transition-state theory on rev-vdW-DF2//r²SCAN+rVV10 gives tricarbonyl(trimethylenemethane)ruthenium adsorbed on dehydrated surface of amorphous SiO2 bearing strained, exposed Si centers and 1.4 free OH groups per square nanometer (1.45 nm² supercell) (remark: not checked against measurements; one patch of a glass that a learned potential made; the slab has a lower form) a log10 of the molecular desorption rate constant in s⁻¹ at 150 °C of 12.4. transition-state theory on rev-vdW-DF2//r²SCAN+rVV10 gives (cyclopentadienyl)tris(dimethylamido)hafnium adsorbed on a full inhibitor layer of hexanethiol (bound by HexSH → C6H13S* + ½ H2; 6.1 per nm²), less one molecule per cell, on clean W(110) (1.48 nm² supercell) (remark: not checked against measurements; the reference layer relaxed to a lower form; with estimated vibrations) a log10 of the molecular desorption rate constant in s⁻¹ at 150 °C of 12.3. transition-state theory on optB88-vdW//r²SCAN+rVV10 gives tetrakis(dimethylamido)titanium adsorbed on a full inhibitor layer of acetic acid (bound by AcOH → C2H3O2* + ½ H2; 7.6 per nm²) on clean Ru(0001) (1.57 nm² supercell) (remark: not checked against measurements; with estimated vibrations) a log10 of the molecular desorption rate constant in s⁻¹ at 150 °C of 11.2 and a log10 of the molecular desorption rate constant in s⁻¹ at 250 °C of 12.7. transition-state theory on optB88-vdW//r²SCAN+rVV10 predicts that bis(ethylcyclopentadienyl)ruthenium adsorbed on a full inhibitor layer of butylphosphonic acid (bound by BuPO3H2 → PC4H10O3* + ½ H2; 5.4 per nm²) on bare Cu(111) (1.48 nm² cell) (remark: not checked against measurements; with estimated vibrations) has a log10 of the molecular desorption rate constant in s⁻¹ at 150 °C of 9.9, a log10 of the molecular desorption rate constant in s⁻¹ at 250 °C of 11.5 and a log10 of the molecular desorption rate constant in s⁻¹ at 350 °C of 12.6. transition-state theory on optB88-vdW//r²SCAN+rVV10 predicts that tetrakis(dimethylamido)hafnium adsorbed on a full inhibitor layer of acetylacetone (enol) (bound by Hacac + NH2* → C5H7O2* + NH3; 3.4 per nm²), less one molecule per cell, on amorphous Si3N4 with 4.3 NH2 and 4.3 NH per nm² (1.16 nm² cell) (remark: not checked against measurements; one patch of a glass that a learned potential made; the slab has a lower form; with estimated vibrations) has a log10 of the molecular desorption rate constant in s⁻¹ at 150 °C of 9.7 and a log10 of the molecular desorption rate constant in s⁻¹ at 250 °C of 12.4.